Simulation summary

We ran CHGNet 0.3.0 (machine-learned potential) on VWO5 (Pmn21) and found that its compression modulus is 115 GPa.
We ran PBE+D3(BJ) on Al$_2$NP (P-6m2) (remark: doubtful: it relaxed to a cell whose proportions differ from the given one's by over 8%) and found that its directionally averaged hole effective mass (harmonic mean) is 1.207 mₑ.
We ran PBE on D019 Ti3Ga (P63/mmc) (remark: without LO-TO splitting) and found that its maximum zone-center phonon frequency (no LO-TO splitting) is 279 cm-1.
When In$_2$O$_3$ (diindium trioxide) (P-4m2) (fixed Gd$_2$O$_3$ cell) is calculated with SevenNet-l3i5 (machine-learned potential), the min. optical phonon freq. at Γ (imag. as negative) is -164.5 cm-1.
We ran r²SCAN+rVV10 on WO$_2$ (tungsten(IV) oxide) (P6$_3$/mmc) and found that its compression modulus is 120 GPa.
We ran PBEsol on ScHf2TaO8 (I-4) (+3% biaxial strain in the (001) plane) and found that its ε$_s$ is 81.
When Mo2Se3Te (P3m1) (-3% biaxial strain in the (0001) plane, other dimensions held) is calculated with PET-OMAD-S+D3(BJ) (machine-learned potential), the energy relative to the unstrained structure is 26.37 meV atom⁻¹ and the half-trace of the in-plane stress tensor (compression negative) is -7.766 GPa.
We ran PET-OMat-S (machine-learned potential) on Hf$_3$Ti$_4$N$_7$ (Immm) (shear strain of +3.6% between the [100] and [010] directions) and found that its energy relative to the unstrained structure is 5.268 meV atom⁻¹ and its shear stress τ is 4.536 GPa.
We ran PBEsol on FeNi7 (Cmmm) (+2.4% uniaxial strain along [001]) and found that its near-Fermi-level density of states (DOS, window half-width ≈ 0.2 eV) is 1.282 states/eV per atom, its degree of spin polarisation around E$_F$ is -72.68 %, its highest spin magnetic moment among all atomic sites is 2.756 Bohr magnetons, its energy relative to the unstrained structure is 4.779 meV atom⁻¹ and its uniaxial stress σ (positive in tension) is 5.804 GPa.
When LiGaF$_4$ (R-3m) is calculated with r2SCAN (remark: doubtful: it includes the strain energy of another functional's geometry), the formation energy per atom is -2.8 eV atom⁻¹.
We ran r2SCAN on Sc2AlN3 (Immm) (+0.5% biaxial strain in the (001) plane) and found that its directionally averaged hole effective mass (harmonic mean) is 0.417 mₑ, its energy relative to the unstrained structure is 0.844 meV atom⁻¹ and its half-trace of the in-plane stress tensor (compression negative) is 2.572 GPa.
When Cs2LiGaI6 (P4/mmm) is calculated with SevenNet-l3i5 (machine-learned potential), the min. optical phonon freq. at Γ (imag. as negative) is -78.45 cm-1.